EAM (force field) gives Pt3Ag2(1 0 1) (I4/mmm, No. 139) (8.3 Å film) a surface energy per unit area of 1.92 J m-2.

DFT (LDA) gives AlBN2(1 0 0) (P-4m2, No. 115) (12.6 Å film) (remark: doubtful: it includes the strain energy of another functional's geometry) a surface energy per unit area of 2.46 J m-2.

PET-OMat-S (machine-learned potential) gives ZrMoSi(0 1 0) (Pnma, No. 62) (5.2 Å film) a surface energy per unit area of 2.43 J m-2.

DFT-r2SCAN gives BaRh2In(10-10) (P6_3/mmc, No. 194) (8.0 Å film) a surface energy per unit area of 1.27 J m-2.

DFT-r2SCAN gives VW4Si3(1 0 1) (I4/mcm, No. 140) (4.3 Å film) a surface energy per unit area of 2.33 J m-2.

PET-OMat-S (machine-learned potential) predicts that the (100) surface of Mg4In5Ga (P-1) (10.2 Å film) has a surface energy per unit area of 0.46 J m-2.

DFT-PBEsol predicts that Ir2NiCu2Al5(0 1 0) (Amm2, No. 38) (4.2 Å film) has a surface energy per unit area of 1.70 J m-2.

DFT (LDA) predicts that the (001) surface of ScRu4Sn6 (I-42m) (14.6 Å film) (remark: doubtful: it includes the strain energy of another functional's geometry) has a surface energy per unit area of 1.75 J m-2.

DFT-r2SCAN predicts that the (100) surface of Co2Ge (Pnma) (9.9 Å film) has a surface energy per unit area of 1.44 J m-2.

r2SCAN+SOC gives Ca2LaAg2Ge2(11-20) (R-3m, No. 166) (11.4 Å film) (remark: doubtful: it includes the strain energy of another functional's geometry) a surface energy per unit area of 0.96 J m-2.

BLYP gives MgNi2Al(1 1 0) (Fm-3m, No. 225) (8.3 Å film) (remark: doubtful: it includes the strain energy of another functional's geometry) a surface energy per unit area of 0.82 J m-2.

DFT-PBEsol predicts that Zr2FePd(1 1 0) (P4/mmm, No. 123) (9.0 Å film) has a surface energy per unit area of 1.67 J m-2.